Calculations on Al2PAs [P3m1] with GFN1-xTB (tight binding) yield a mean atomic volume of 21 Å3/atom.

Calculations on Zn₄S₂SeTe [P1] (P1 ordering, 50% unlike pairs) with PET-OMat-S (machine-learned potential) yield an energy difference ΔE with respect to the Cm ordered configuration of 6.453 meV per atom.

Calculations on CdZnSe2 [P3m1] with PBEsol+D3 yield a bulk modulus B of 63 GPa.

With PBE+D3(BJ), we obtain for the zirconium molybdenum oxide ZrMo₂O₈ [P3̄m1] (ε_biax = +1.5% in the (0001) plane, all other strains zero) a static dielectric constant κ of 13.

With HSE06@PBE, we obtain for the indium gallium aluminum phosphide In₄GaAlP₆ [Cm] a calculated band gap of 1.8 eV.

Calculations on the cesium rubidium silver fluoride Cs₂RbAgF₆ [Fm3̄m] with rSCAN yield a N(E) within ~0.2 eV of EF of 1.001 states/eV per atom.

With PBEsol, we obtain for the zirconium silicide ZrSi [F4̄3m] an E_form of 0.5 eV/atom. In experiments on ZrSi (phase not stated), the formation enthalpy is -155 kJ/mol (298 K).

With PBEsol, we obtain for MnCoSn2 [P6/mmm] a mean atomic volume of 17 Å3/atom.

Calculations on rock-salt NbN with PBE (remark: doubtful) yield an average Fermi velocity of 8.151 10⁵ m/s.

Calculations on InNbC2 [P63mc] with PBEsol yield a lattice parameter a of 3.533 Å, a c lattice constant of 11.28 Å, a mass density of 6.312 g/cm3, a nearest-neighbor distance averaged over all atoms of 2.050 Å, a shortest bond length from C to its first coordination sphere of 1.943 Å and a longest C–neighbour distance in the first coordination sphere of 2.318 Å.

Calculations on Ag₄Sb₄Se₇S [R3m] with PBEsol yield an E_form of -0.2 eV/atom.

Calculations on MgCdCu₄Si₂Se₈ [Pm] (+2% equibiaxial strain in (001)) with CHGNet 0.3.0 (machine-learned potential) yield a mean atomic volume of 23 Å3/atom.

Calculations on CuAuSn8 [C222] with PBEsol yield a mass density of 8.336 g/cm3, a nearest-neighbor distance averaged over all atoms of 2.773 Å and an average distance from the Cu site to its 8 nearest neighbors of 2.764 Å.

With CHGNet 0.3.0 (machine-learned potential), we obtain for the scandium indium hafnium nitride Sc₂InHf₂N₅ [R3̄m] a mean atomic volume of 13 Å3/atom.

With SevenNet-0 (machine-learned potential), we obtain for intermetallic CuInAl [F4̄3m] a mean atomic volume of 19 Å3/atom.

With mBJ, we obtain for the magnesium zinc oxide MgZn₆O₇ [Imm2] a calculated Eg^dir of 2.708 eV.

With PBE, we obtain for the zirconium iron germanide ZrFe₆Ge₆ [P6/mmm] ([11̄00], [112̄0] shear strain component = +4.5%) a magnetic moment per atom of 0.8 μ_B/atom.

Calculations on pyrite-type MgTe₂ (+1.5% equibiaxial strain in (111)) with HSE06@PBE yield a calculated band gap of 1.8 eV.

With PBE+U, we obtain for EuCo9Ge2 [I41/amd] a mean atomic volume of 13 Å3/atom.

With RPBE, we obtain for intermetallic Ca₂ScMnBi₄ [P4̄m2] an E_form of -0.5 eV/atom.

With WC, we obtain for Ga3Al2Sb5 [I-4m2] (remark: doubtful: the gap is so narrow that the bands may be inverted) an electron effective mass m* of 0.02 m_0.

Calculations on trigonal Te [P3221] with HSEsol yield a calculated band gap of 0.6 eV. In the lab, it shows a band gap of 0.33 eV (298 K).

Calculations on intermetallic MnAl [P4/mmm] with PET-OMat-S (machine-learned potential) yield a mean atomic volume of 13 Å3/atom.

With PBEsol, we obtain for the mercury cadmium telluride HgCd₂Te₃ [P3m1] a mass density of 6.481 g/cm3, a nearest-neighbor distance averaged over all atoms of 2.818 Å, a lattice parameter a of 4.607 Å, a c lattice constant of 11.27 Å and an average distance from the Cd site to its 4 nearest neighbors of 2.817 Å.

Calculations on Ni6GeSi [P4/mmm] (-2% uniaxial strain along [001]) with r2SCAN (remark: doubtful) yield a N(E) within ~0.2 eV of EF of 0.486 states/eV per atom.

Calculations on NiAs-type MoN [P6₃/mmc] with PBEsol yield a softest optical mode frequency at q = 0 (negative if unstable) of 159.1 cm^-1.

Calculations on Cd₄S₃Se [P3m1] with PBEsol yield a hole effective mass mh* harmonically averaged over directions of 0.278 m_0.

Calculations on ZB GaAs (-1.5% equibiaxial strain in (001)) with r2SCAN yield a softest optical mode frequency at q = 0 (negative if unstable) of 265.7 cm^-1.

Calculations on Na₃LiCl₃I [R3m] (+1% equibiaxial strain in (0001)) with LDA yield a mean atomic volume of 22 Å3/atom.

With LDA, we obtain for Co₆TiSiGe₅ [P6mm] (5 GPa) a mean atomic volume of 12 Å3/atom.

Calculations on a two-dimensional crystal of titanium vanadium oxide TiVO₄ (uniaxial strain of +1.5% in the sheet plane, transverse to the shortest primitive vector, no Poisson relaxation) with PBEsol yield a nearest-neighbor distance averaged over all atoms of 1.939 Å, a geometric thickness (center to center of the outermost atoms) of 1.920 Å, a shortest bond length from Ti to its first coordination sphere of 1.950 Å and a longest Ti–neighbour distance in the first coordination sphere of 1.987 Å.

Calculations on GdCr4Al8 [I4/mmm] with PBE+U yield a mean atomic volume of 16 Å3/atom.